| Crystal | Space group | Method | Refractive index at long wavelengths | Electronic permittivity | Refractive index at 589 nm | Birefringence at long wavelengths | Birefringence at 589 nm | Onset of direct absorption at 1 per μm [eV] |
|---|---|---|---|---|---|---|---|---|
| BaCaZnAs2 | Cmc21 | r2SCAN+rVV10 shifted to the HSE06 gap | 3.08 | 9.51 | 3.69 | 0.081 | 0.323 | 1.32 |
| Sr6AlMo3O14 | C2 | r2SCAN+U shifted to the HSE06 gap | 2.48 | 6.14 | 1.89 | 0.360 | 1.831 | 1.37 |
| LaY3Se6 | P21/m | r2SCAN+rVV10 shifted to the HSE06 gap | 2.66 | 7.05 | 2.95 | 0.023 | 0.049 | 2.11 |
| MnAs2Te4 | C2/m | r2SCAN+rVV10 shifted to the HSE06 gap | 4.60 | 21.1 | 5.15 | 0.844 | 1.210 | 1.20 |